The (10-11) surface plane of AlFe3Sc2 [P63/mmc] was studied in DFT-r2SCAN, where its WF equals 3.3 eV.

The (21-31) surface plane of Fe3MnZr2 [R-3m] was studied in DFT-r2SCAN, where its WF equals 3.6 eV.